DFT results

rhombohedral Mg2YPd4Zn [R-3m, no. 166], neutral antisite Y on the Mg sublattice, 32-atom cell, chemical potentials of the pure elements by PBEsol → formation energy -0.23 eV
cubic ScRuNiZn [F-43m, no. 216], Nb-on-Sc substitution, 1 out of 8 by r2SCAN → substitutional energy -0.21 eV